DFT results

Compound; Space group; System; Theory; Remark; Result
reaction Mo(N(CH3)2)4* → Mo(N(CH3)2)3* + N(CH3)2* on Mo(110) precovered with 11.4 H per nm²; -; simulation cell of 1.75 nm² in the surface plane; optB88-vdW//rev-vdW-DF2; the same calculation in rev-vdW-DF2 missed its lab check on clean surfaces' barriers; "activation barrier from the adsorbed reactant 0.16 eV; energy of the transition state relative to the gas-phase reactant -2.79 eV; energy of the transition state less that on the clean surface, both relative to the gas 1.15 eV"
clean Ru(0001) surface; -; "band of the skeletal bend at N bonded to two C, Hf and Ru (mixed with the rock of CH3 bonded to N; the higher in wavenumber of 2 such; 2 modes per cell) at the reacting site after the step Hf(NMe2)4 → Hf(NMe2)3* + NMe2*, lateral cell size 1.0 nm²"; rev-vdW-DF2; "such values missed their lab check in r2SCAN+rVV10; the product may have lower forms"; harmonic wavenumber (intensity-weighted mean) 504 cm-1
Al(CH3)3(a) + RhF6(a) → Al(CH3)3F(a) + RhF5(a) on a Rh(111) surface; -; -; harmonic transition-state theory on rev-vdW-DF2; "this method missed its lab check on barriers; a bond is so stretched that an adsorbate may be little more than its pieces; a pose with a barely broken bond is lower; only an estimate, as no saddle converged; further bonds break past the saddle"; log10 of the backward rate constant in s⁻¹ (300 °C, per site at unit coverages) 0.7
dissociative electron capture by gaseous WO2(OH)2 to form the WO2(OH)⁻ anion and neutral OH; -; -; r2SCAN-D4//ωB97X-D3(BJ); not checked against measurements; thermochemical threshold energy at 0 K 3.20 eV
one N2 molecule on free-standing graphene with a divacancy whose 4 rim atoms are replaced by O; -; at the transition state for permeation; r2SCAN+rVV10; -; "widening of the opening (mean in-plane move of the nearest atoms away from the guest) 0.12 Å; largest displacement of an atom of the sheet 0.90 Å; deformation energy of the sheet 2.30 eV; net spin moment 0.00 μB"
HfF4 (amorphous); -; reaction Hf* + F* + Ga(NMe2)3(g) → Hf(NMe2)* + GaF(NMe2)2(g) at a top Hf atom (originally bonded to 6 F), lateral cell area of 1.39 nm²; HSE06-D3(BJ)//r2SCAN+rVV10; "not checked against measurements; one site of one small amorphous model"; reaction energy of the ligand's uptake 0.04 eV
gaseous SbH2(NH2); -; name: amidodihydridoantimony; ωB97X-D3(BJ); -; "shortest Sb-H distance (center to ligand) 1.702 Å; longest Sb-H distance (center to ligand) 1.714 Å; Sb-N distance 2.027 Å; H-Sb-H angle 91 degrees; smallest H-Sb-N angle 94 degrees; largest H-Sb-N angle 99 degrees"
5-layer stack of WS2 in AbA CaC BcB CaC AcA stacking; -; stacking listed bottom to top, anions in uppercase; r2SCAN+rVV10; -; lattice constant (fixed at the lone layer's) 3.173 Å
bixbyite In2O3; Ia-3; Mn on In's site, on the 24d site with 6 O neighbours at a mean 2.19 Å; hybrid DFT (HSE06); "a lower state may be missing; this method missed its lab check on levels"; "zero phonon line (hole capture at charge 0) 1.52 eV; relaxation energy (hole capture at charge 0) 1.06 eV; mean phonon energy (hole capture at charge 0) 45 meV; lower bound on the Huang Rhys factor (hole capture at charge 0) 23.5; classical barrier to nonradiative capture (hole capture at charge 0) 0.05 eV"
gas-phase dissociative ionization e⁻ + CH2NMe2 → CH3N(CH)CH3 + H⁺ + 2 e⁻; -; parent molecule: dimethylaminomethyl radical; PBE0-D3(BJ)//ωB97X-D3(BJ); not checked against measurements; thermochemical threshold energy at 0 K 16.77 eV
6-atom Au cluster supported on α-cristobalite SiO2(101) with a single-silanol density of 4.9 nm⁻²; -; before reaction with the surface; DFT (PBEsol); "the same calculation in r2SCAN+rVV10 missed its lab check; the flat form isn't level"; energy of the heaped or upright form less the flat-lying form -0.52 eV
amorphous In-Ga-Zn-O (In:Ga:Zn = 1:4:1); -; "Ga atom (bonded to 4 O and 1 H; to 5 O without the defect; 1.90 Å from the defect) at an O vacancy holding one H (charge -1; as H on metal; the missing O was bonded to 3 Ga; nearest metals Ga at 1.8 Å, Ga at 2.0 Å, Ga at 2.3 Å, In at 2.8 Å and Ga at 2.9 Å)"; LAK on r2SCAN geometries; "such values missed their lab check; a learned potential made the glass; metals trap two of the electrons, and in HSE06 such forms are almost never as stable as charge +1; includes a lasting rearrangement of the glass"; quadrupole coupling C_Q of ⁷¹Ga -22.0 MHz
N interstitial in a TiN(111)/monoclinic HfO2(001)/TiN(111) stack; -; 1.4 Å from the outermost electrode layer at interface 1, areal density 6.3×10¹³ cm⁻²; DFT (PBEsol); "one site in one model; not checked against measurements"; formation energy at the electrode's Fermi level (against N2 molecules) -3.08 eV
dissociative electron capture by gaseous Re(OH)4 to form the Re(OH)3⁻ anion and neutral OH; -; -; PBE0-D3(BJ)//ωB97X-D3(BJ); not checked against measurements; thermochemical threshold energy at 0 K 2.78 eV
CoSi2; Fm-3m; 0.2 at.% excess Co; r2SCAN + transition-state theory with r2SCAN vibrations; "this method missed its lab check on diffusion in compounds; the vibrations may not be converged with the k-points; a lower path may exist"; "log10 of the net-transport (not tracer) diffusivity of Si in cm²/s at 100 °C -55.0; log10 of the net-transport (not tracer) diffusivity of Si in cm²/s at 300 °C -36.1; log10 of the net-transport (not tracer) diffusivity of Si in cm²/s at 400 °C -30.8; prefactor of the net-transport (not tracer) diffusivity of Si 0.2 cm²/s"
monoclinic zirconium oxide; P21/c, monoclinic; RTA, 300 K; PBEsol (partly with r2SCAN force constants) + Boltzmann transport (3- and 4-phonon and isotope scattering); the host's anharmonic force constants fit less well than usual; "phonon mean free path (below which 10% of the heat is carried) 2.6 nm; phonon mean free path (below which 50% of the heat is carried) 27 nm; phonon mean free path (below which 90% of the heat is carried) 270 nm"